DFT results

Cd6S3SeTe2 (P3m1); r2SCAN+D3(BJ) (remark: doubtful: the gap is so narrow that the bands may be inverted); me*: 0.11 mₑ
PtWTa2Se8 (P3m1); PBE+D3(BJ); average volume per atom: 21 Å³ per atom
Sn4Ge4Se7Te (Pm), +3% uniaxial strain along [100]; rVV10; lattice parameter a: 9.297 Å; lattice constant b: 4.105 Å; c-axis length: 11.74 Å; volumetric mass density: 5.362 g/cm^3; average nearest-neighbor distance: 2.716 Å; shortest Te–X distance (X in the first shell): 2.823 Å
cubic FeLaO3, at 4 GPa; WC; DOS within ~0.2 eV of EF: 0.490 states/eV per atom; spin polarization near the Fermi level: -63.35 %